Computed values

Calculations on an O atom (bonded to 1 In, 1 Ga and 1 Zn; 3.49 Å from the defect) at an O vacancy (charge +2; the missing O was bonded to 3 In; nearest metals In at 2.1 Å, In at 2.2 Å, In at 2.2 Å, Zn at 3.0 Å and In at 3.2 Å) in InGaZnO4 in the amorphous state with r2SCAN (remark: such values missed their lab check; a learned potential made the glass) yield a C_Q (e²qQ/h) of ¹⁷O of 5.16 MHz and an EFG tensor asymmetry of 0.78.
Calculations on an O atom (bonded to 2 In, 1 Ga and 1 Zn; 2.27 Å from the defect) at interstitial H (charge +1; as a hydroxyl; nearest metals Zn at 2.5 Å, Ga at 2.5 Å, In at 2.6 Å, In at 2.8 Å and In at 2.9 Å) in amorphous In-Ga-Zn oxide (In:Ga:Zn = 3:1:2) with r2SCAN (remark: such values missed their lab check; a learned potential made the glass) yield a C_Q (e²qQ/h) of ¹⁷O of 4.22 MHz and an EFG tensor asymmetry of 0.53.
Calculations on an O atom (bonded to 2 In and 1 Ga; 2.23 Å from the defect) at interstitial H (charge +1; as a hydroxyl; nearest metals In at 2.5 Å, In at 2.7 Å, In at 2.7 Å, In at 2.9 Å and In at 3.2 Å) in amorphous In-Ga oxide (In:Ga = 3:1) with LAK on r2SCAN geometries (remark: such values missed their lab check; a learned potential made the glass) yield a C_Q (e²qQ/h) of ¹⁷O of 4.57 MHz.
With r2SCAN, we obtain for an O atom (bonded to 3 Ga; 2.69 Å from the defect) at an O vacancy holding one H (charge -1; as H on metal; the missing O was bonded to 1 In and 2 Ga; nearest metals Ga at 1.4 Å, In at 1.9 Å, Ga at 2.1 Å, In at 3.4 Å and Ga at 3.5 Å) in amorphous In-Ga-Zn oxide (In:Ga:Zn = 1:4:1) (remark: such values missed their lab check; a learned potential made the glass; metals trap two of the electrons, and in HSE06 such forms are almost never as stable as charge +1) a C_Q (e²qQ/h) of ¹⁷O of 5.30 MHz and an EFG tensor asymmetry of 0.27.